PbSb2Te4 (space group R-3m), temperature: 900, doping: 20
functional: a constant relaxation time in r²SCAN with spin-orbit coupling
S (n-type, 10²⁰ cm⁻³, 900 K, constant τ): -194 μV/K
CRTA Seebeck coefficient α at a p-type carrier density of 10²⁰ cm⁻³ and 900 K: 218 μV/K